Calculated properties

compound  space group  case  theory  remark  result
TiIrO4  Cmmm  neutral Ir vacancy, 24-atom cell  DFT-PBE  -  average outward displacement of the defect's nearest neighbors 0.180 Å; maximum change in position of a host atom 0.266 Å
cubic Mg3ZnO4  Pm-3m  copper at the magnesium position, sublattice concentration 1/12  r2SCAN+D3(BJ)  doubtful: it includes the strain energy of another functional's geometry  substitution energy 5.2 eV
hexagonal MoWSe4  P-6m2  sulfur at the selenium position (next to 3 W), sublattice concentration 1/16  rev-vdW-DF2  doubtful: it includes the strain energy of another functional's geometry  substitution energy -0.7 eV
tetragonal YScN2  P4/mmm  -  DFT-PBE  -  K_0 174 GPa
BiSbTe3  R3m  sheet, 2 layers  HSE06@PBE  -  calculated electronic band gap 0.7 eV
orthorhombic In4Al2B2Sb7As  Amm2  -  DFT-PBEsol  -  ΔH_mix relative to In2AlBSb4 (Pmm2) and In2AlBAs4 (Pmm2) -6.183 meV per atom
monoclinic In2Sb2Se3Te3  Cm  -  PBE+D3(BJ)  -  ΔH_f -0.3 eV atom⁻¹
rhombohedral Sc2Y  R-3m  -  DFT-PBEsol  -  average DOS within approximately ±0.2 eV of the Fermi level 1.641 states/eV per atom; mean magnitude of the group velocity on the Fermi surface 2.230 10⁵ m/s
Sn2SSe  Amm2  sheet, 1 layer  rev-vdW-DF2  -  electron band mass 0.13 m₀
monoclinic TaNbP4  Cm  neutral phosphorus on the tantalum site, 36 atoms per supercell  DFT-PBEsol  -  average outward displacement of the defect's nearest neighbors 0.045 Å; maximum change in position of a host atom 0.161 Å
CrAl3O6  R3  -  DFT (LDA)  -  largest on-site spin moment 2.991 μ_B
cubic Li3Au  Fm-3m  -  DFT (LDA)  -  average DOS within approximately ±0.4 eV of the Fermi level 0.335 states/eV per atom